MoO2Br2(ads) on Mo(111); detailed balance with unit sticking on r²SCAN+rVV10//rev-vdW-DF2 (remark: the same calculation in rev-vdW-DF2 missed its lab check on binding energies); base-10 logarithm of the desorption rate constant in s⁻¹ at 200 °C -57.0; base-10 logarithm of the desorption rate constant in s⁻¹ at 300 °C -43.9; base-10 logarithm of the desorption rate constant in s⁻¹ at 400 °C -34.7
SiBr2* on Si-terminated t-MoSi2(112); detailed balance with unit sticking on optB88-vdW//rev-vdW-DF2 (remark: the same calculation in rev-vdW-DF2 missed its lab check on binding energies); base-10 logarithm of the desorption rate constant in s⁻¹ at 200 °C -5.2; base-10 logarithm of the desorption rate constant in s⁻¹ at 300 °C -1.3; base-10 logarithm of the desorption rate constant in s⁻¹ at 400 °C 1.4
Ir(acac)3/Ir(211), acac: acetylacetonate; detailed balance with unit sticking on optB88-vdW//rev-vdW-DF2 (remark: the same calculation in rev-vdW-DF2 missed its lab check on binding energies); base-10 logarithm of the desorption rate constant in s⁻¹ at 200 °C -13.7; base-10 logarithm of the desorption rate constant in s⁻¹ at 300 °C -7.6; base-10 logarithm of the desorption rate constant in s⁻¹ at 400 °C -3.3
Si-terminated C49-TiSi2(021) slab (cell edges a < c < b) with adsorbed CH3Br; detailed balance with unit sticking on r²SCAN+rVV10//rev-vdW-DF2 (remark: the same calculation in rev-vdW-DF2 missed its lab check on binding energies); base-10 logarithm of the desorption rate constant in s⁻¹ at 200 °C 11.8; base-10 logarithm of the desorption rate constant in s⁻¹ at 300 °C 12.3; base-10 logarithm of the desorption rate constant in s⁻¹ at 400 °C 12.6